Calculated properties

Formula & Space group & Method & Result \\
\hline
V₂CoNi & P4/mmm & DFT-r2SCAN & maximum ρλ over the transport axes 9.79 ×10⁻¹⁶ Ω m² \\
CaInBi2 & P4/mmm & r²SCAN+rVV10 & maximum ρλ over the transport axes 18.9 ×10⁻¹⁶ Ω m² \\
Pd2BiTe & Pbcm & DFT-r2SCAN & maximum ρλ over the transport axes 21.3 ×10⁻¹⁶ Ω m² \\
Sr₃CaRh & C222₁ & r²SCAN+rVV10 & maximum ρλ over the transport axes 32.3 ×10⁻¹⁶ Ω m² \\
Zr6PtSe2 & P-62m & DFT-r2SCAN & maximum ρλ over the transport axes 78.0 ×10⁻¹⁶ Ω m² \\
Rh₃SnB & R-3m & DFT-r2SCAN & maximum ρλ over the transport axes 20.1 ×10⁻¹⁶ Ω m² \\
LaRhSn3 & P2/m & DFT-r2SCAN & maximum ρλ over the transport axes 34.6 ×10⁻¹⁶ Ω m² \\
HfCu2 & I4/mmm & DFT-r2SCAN & maximum ρλ over the transport axes 43.5 ×10⁻¹⁶ Ω m² \\
PdSb₃Se₆ & P2₁/m & r²SCAN+rVV10 & maximum ρλ over the transport axes 838 ×10⁻¹⁶ Ω m² \\
GaHfTe & P4/nmm & DFT-r2SCAN & maximum ρλ over the transport axes 36.8 ×10⁻¹⁶ Ω m² \\
Mg₂Ni₃Sn & R-3m & DFT-r2SCAN & maximum ρλ over the transport axes 23.1 ×10⁻¹⁶ Ω m² \\
Sr2NiPt2 & Immm & DFT-r2SCAN & maximum ρλ over the transport axes 42.9 ×10⁻¹⁶ Ω m² \\
Mg₃FePd₁₂ & P4/mmm & DFT-r2SCAN & maximum ρλ over the transport axes 13.2 ×10⁻¹⁶ Ω m²; current spin polarisation P 30 % \\
La3Pd2Cu & P21/m & DFT-r2SCAN & maximum ρλ over the transport axes 27.7 ×10⁻¹⁶ Ω m²; current spin polarisation P 1 % \\
YbCd₃O₄ & Cmmm & DFT-r2SCAN & maximum ρλ over the transport axes 48.6 ×10⁻¹⁶ Ω m²; current spin polarisation P 49 % \\
Bi₁₁Sb & Cm & r²SCAN+rVV10 & maximum ρλ over the transport axes 122 ×10⁻¹⁶ Ω m² \\
Sr₃PdAg₃ & C2/m & DFT-r2SCAN & maximum ρλ over the transport axes 32.1 ×10⁻¹⁶ Ω m² \\
La₄CoSn & C2/m & DFT-r2SCAN & maximum ρλ over the transport axes 53.4 ×10⁻¹⁶ Ω m²; current spin polarisation P -15 % \\
Ca₂MnScO₆ & P2₁/c & r²SCAN+U & maximum ρλ over the transport axes 64.3 ×10⁻¹⁶ Ω m²; current spin polarisation P 100 % \\
La₂Cu₇Ga₃ & P2/m & DFT-r2SCAN & maximum ρλ over the transport axes 15.9 ×10⁻¹⁶ Ω m² \\
RhPt₂Ga₂ & P-3m1 & DFT-r2SCAN & maximum ρλ over the transport axes 25.0 ×10⁻¹⁶ Ω m² \\
CaMgAg4In2 & R-3m & DFT-r2SCAN & maximum ρλ over the transport axes 14.9 ×10⁻¹⁶ Ω m² \\
Sr₂NiSbN & P4/mmm & DFT-r2SCAN & maximum ρλ over the transport axes 269 ×10⁻¹⁶ Ω m² \\
PdRh₂Te₂ & Ibam & DFT-r2SCAN & maximum ρλ over the transport axes 38.0 ×10⁻¹⁶ Ω m² \\
NbNiTeSe & Pmna & r²SCAN+rVV10 & maximum ρλ over the transport axes 75.2 ×10⁻¹⁶ Ω m² \\
Zr₂Pd₄In₃ & P-3m1 & DFT-r2SCAN & maximum ρλ over the transport axes 24.5 ×10⁻¹⁶ Ω m² \\
Dy₂InGe₂ & P4/mbm & DFT-r2SCAN & maximum ρλ over the transport axes 21.8 ×10⁻¹⁶ Ω m² \\
Ba₁₂PdPt₅ & C2/m & r²SCAN+rVV10 & maximum ρλ over the transport axes 43.8 ×10⁻¹⁶ Ω m² \\
Ca₂MnIr₄Ge₃ & P-4m2 & DFT-r2SCAN & maximum ρλ over the transport axes 29.4 ×10⁻¹⁶ Ω m² \\
Y₆InGe₂Te₃ & C2/m & r²SCAN+rVV10 & maximum ρλ over the transport axes 76.7 ×10⁻¹⁶ Ω m² \\
LiYCu₂P₂ & P-3m1 & DFT-r2SCAN & maximum ρλ over the transport axes 94.7 ×10⁻¹⁶ Ω m² \\
YNi₄Sn₆ & I-42m & DFT-r2SCAN & maximum ρλ over the transport axes 24.8 ×10⁻¹⁶ Ω m² \\